Calculated properties

Formula	Theory	Remark	E_TS − E_IS, with the adsorbed reactant as initial state [eV]
loss of H from the side group of cyclo[C(C(CH3)2)CH(O)CHC(CH2)CHCH]* to the surface, giving cyclo[C(C(CH2)(CH3))CH(O)CHC(CH2)CHCH]* + H*, on Ru(0001)	RPBE//rev-vdW-DF2	-	0.11
SiI3N(C(CH3)(NCH(CH3)2))(CH(CH3)2)* dissociation on Si-terminated CoSi2(111) (forming SiI2N(C(CH3)(NCH(CH3)2))(CH(CH3)2)* + I*)	rev-vdW-DF2	this method missed its lab check; a lower, chelated state may have been missed	0.29
H-transfer step from adsorbed CH3CH(CH2)OH to the Mo(110) surface, CH3CH(CH2)OH* → CH3C(CH2)OH* + H*	r2SCAN+rVV10//rev-vdW-DF2	the same calculation in rev-vdW-DF2 missed its lab check	0.27
NH* + * → H* + N* on Rh(111), with * a surface site	RPBE//rev-vdW-DF2	-	1.20